Calculated properties

Measurements on OsO2 (P42/mnm) find a density of 11.37 g/cm³ (single crystal) and a cohesive energy of 5.47 eV per atom (heats of formation). Calculations on osmium dioxide (OsO₂) (space group P4₂/mnm) with r2SCAN meta-GGA yield a crystallographic density Dx of 11.59 g/cm^3, a formation energy with respect to competing phases of -112 meV per atom, a cohesive energy of the solid of 5.65 eV atom⁻¹ and a total density of states (TDOS) at EF of 0.35 per eV per atom.

Calculations on Y2Mn6O9 (space group C2/m) with r2SCAN+U yield a crystallographic density Dx of 5.00 g/cm^3 and a formation energy with respect to competing phases of 56 meV per atom.